In4TeS (Amm2) by HSE → computed energy band gap 0.00 eV